| formula | symmetry | case | functional | theoretical VBM–CBM gap [eV] |
|---|---|---|---|---|
| BiZrLi | #129 | - | HSE | 0.00 |
| K3CsH4 | #139 | +2.4% biaxial strain in the (001) plane | HISS | 4.01 |